Simulation summary

bare α-quartz SiO2(0001) reconstructed with surface Si-O-Si bridges, band of the Si-O stretch of O bonded to Hf and Si (one mode per cell) at the reacting site after the step HfCl4 → HfCl3* + Cl*, 1.4 nm² cell by DFT (PBEsol) (remark: not checked against measurements; the product may have lower forms) => IR band intensity per simulation cell (electric field along the surface normal) 200 km/mol